Calculated properties

r2SCAN gives CsAg2Te2 in I4/mmm (slab: large) (remark: −0.52 eV on another face) an adsorption energy of HCOO calculated with the r²SCAN functional of -0.78 eV.